When Cs5AgSe2S (Cm) is calculated with PBE, the density is 3.861 g/cm³, the mean distance to the nearest neighbour is 3.132 Å, the lattice constant a is 9.679 Å, the lattice constant b is 16.15 Å, the lattice constant c is 5.296 Å and the β of the conventional cell is 90.21 °.
When FeHfCu₆Sb₄ (I4mm, tetragonal) is calculated with PBE, the density is 8.598 g/cm³, the mean distance to the nearest neighbour is 2.669 Å, the lattice constant a is 5.755 Å, the lattice constant c is 12.86 Å, the mean distance from Fe to its 9 nearest neighbours is 2.795 Å and the mean distance from Hf to its 9 nearest neighbours is 2.834 Å.
We ran r2SCAN on Al₈InScY₂N₁₂ (Cm, monoclinic) and found that its density is 4.144 g/cm³, its mean distance to the nearest neighbour is 1.935 Å, its lattice constant a is 11.67 Å, its lattice constant b is 9.958 Å, its lattice constant c is 5.697 Å and its β of the conventional cell is 119.2 °.
We ran r2SCAN on Ba₂GeSe₂S₂ (P2₁/m, monoclinic) and found that its density is 4.551 g/cm³, its mean distance to the nearest neighbour is 2.522 Å, its lattice constant a is 6.799 Å, its lattice constant b is 7.114 Å, its lattice constant c is 9.103 Å and its β of the conventional cell is 109.4 °.
When TiGe2O6 (C222) is calculated with PBEsol, the density is 3.015 g/cm³, the mean distance to the nearest neighbour is 1.747 Å, the lattice constant a is 5.412 Å, the lattice constant b is 9.735 Å, the lattice constant c is 6.045 Å and the mean distance from Ti to its 4 nearest neighbours is 1.798 Å.
We ran PBEsol on Ta₂AlLuO₈ (Immm, orthorhombic) and found that its density is 8.296 g/cm³, its mean distance to the nearest neighbour is 1.960 Å, its lattice constant a is 6.199 Å, its lattice constant b is 6.508 Å, its lattice constant c is 6.865 Å and its mean distance from Al to its 6 nearest neighbours is 1.964 Å.
When CoFeYB₂ (I-4m2, tetragonal) is calculated with PBEsol, the density is 6.401 g/cm³, the mean distance to the nearest neighbour is 2.159 Å, the mean distance from Co to its 4 nearest neighbours is 1.973 Å and the mean distance from Fe to its 4 nearest neighbours is 1.973 Å.
When Pt₂PdCs₂S₄ (C2/m, monoclinic) is calculated with PBEsol, the density is 6.255 g/cm³, the mean distance to the nearest neighbour is 2.624 Å, the lattice constant a is 6.317 Å, the lattice constant b is 13.76 Å, the lattice constant c is 6.200 Å and the β of the conventional cell is 118.6 °.
When ScZrHf₂Si₂Ge₂ (Pm, monoclinic) is calculated with PBEsol, the density is 8.226 g/cm³, the mean distance to the nearest neighbour is 2.611 Å, the mean distance from Zr to its 7 nearest neighbours is 2.785 Å and the mean distance from Sc to its 7 nearest neighbours is 2.783 Å.
When PbGeO₄ (Pmn2₁, orthorhombic) is calculated with LDA, the density is 8.374 g/cm³, the mean distance to the nearest neighbour is 1.951 Å, the lattice constant a is 3.117 Å, the lattice constant b is 9.550 Å, the lattice constant c is 4.581 Å and the mean distance from Ge to its 6 nearest neighbours is 1.925 Å.
We ran LDA on SnBi₂K₂S₆ (P-31m, trigonal) and found that its density is 4.626 g/cm³, its mean distance to the nearest neighbour is 2.723 Å, its lattice constant a is 6.734 Å, its lattice constant c is 7.378 Å and its mean distance from Bi to its 3 nearest neighbours is 2.800 Å.
When PtSn₃Se₇S (Cm, monoclinic) is calculated with PBEsol, the density is 6.201 g/cm³, the mean distance to the nearest neighbour is 2.555 Å, the lattice constant a is 12.92 Å, the lattice constant b is 7.544 Å, the lattice constant c is 7.536 Å and the β of the conventional cell is 124.1 °.